Computed values

Compound, Symmetry, Case, Functional, Calculated band gap [eV]
N4 Ti3 Y1, "P6₃/mmc, No. 194", lattice parameters set to YHf₃N₄ values, r²SCAN+SOC, 0.00
O6 Pb2 Pt1 Zn1, "R3, No. 146", "R3-ordered, unlike-pair fraction 40%", DFT-HSE06, 1.95